Cu9AuSn2 (P4/mmm, #123) by DFT-PBEsol -> volume 13 Å³ per atom